Calculated properties

We ran r2SCAN+D4 on NbI$_3$Br in Cmc2$_1$ and found that its V/N is 36 Å^3/atom.
When the lithium vanadium bromide Li$_2$VBr$_4$ in Cmmm is calculated with r2SCAN+U+rVV10, the V/N is 23 Å^3/atom.